At the rVV10 level, neutral Se on the Mo site (next to 3 S and 3 Te) in Mo2S2SeTe (P3m1, #156) (24-atom cell, from the pure elements) shows a formation enthalpy of 4.13 eV. At the LDA level, the Fe2Ni3(100) surface (C2/m, #12) (10.7 Å film) (remark: doubtful: it includes the strain energy of another functional's geometry) shows a surface energy γ of 3.35 J/m2. At the PET-OMAD-S (machine-learned potential) level, Ba4Zn2Bi3Sb (Cm, #8) shows a G_VRH of 15.06 GPa, an aggregate Young's modulus Y (VRH) of 38.57 GPa, a maximum zone-centre phonon frequency ω_max of the modelled cell of 157.2 cm^-1 and an energy of mixing ΔE_mix (reference states: Ba2ZnBi2 and Ba2ZnSb2, both in space group Ibam) of 0.851 meV atom⁻¹. At the PBE level, In4AsSb3 (P-4m2, #115) shows a lattice constant a of 4.630 Å and a lattice constant c of 12.98 Å. According to PBEsol, the CuO(10-10) surface (P63mc, #186) (8.0 Å film) has an electron work function of 5.81 eV. In the lab, CuO (C2/c) shows a work function of 5.34 eV (photoelectric threshold of semiconductor, surface possibly not fully clean). At the HSE06 level, CuPt-ordered GaAlAs2 shows a theoretical energy band gap of 1.88 eV. According to r2SCAN, wurtzite MgTe (remark: doubtful: it includes the strain energy of another functional's geometry) has a ΔHf of -1.06 eV/atom. In experiments on it, the formation enthalpy is -209.3 kJ/mol (wurtzite, 298 K). At the MACE-MPA-0 (machine-learned potential) level, the SnSi3(10-10) surface (P-3m1, #164) (14.0 Å film, hydrogen-capped) shows a surface formation energy with respect to the bulk and H2 molecules of 0.033 J/m2.